r²SCAN predicts that the F-S pair, with F off-centre on a vacant Ru site and S on the Ru site, in Ru (space group P6₃/mmc) (96-site supercell, 4.09 Å apart, on lattice sites 4.27 Å apart, sharing no host neighbours, F beside 3 Ru) has an excess relaxation volume of the pair over the two separated defects combined of 0.5 Å³, a greatest distance moved by a host atom of 0.06 angstrom, a F Bader charge of -0.67 e, a minimum F-Ru distance of 2.12 angstrom, a displacement of F from the ideal lattice site of 0.70 angstrom and a S Bader charge of -0.51 e.

r²SCAN predicts that the C-H interstitial pair in Mo (space group Im3̄m) (108-site supercell, 2.43 Å apart, sharing 2 host neighbours, C beside 6 Mo, H beside 4 Mo) has an excess relaxation volume of the pair over the two separated defects combined of -0.2 Å³, a greatest distance moved by a host atom of 0.38 angstrom, a C Bader charge of -1.47 e, a minimum C-Mo distance of 1.95 angstrom, a H Bader charge of -0.50 e and a minimum H-Mo distance of 1.84 angstrom.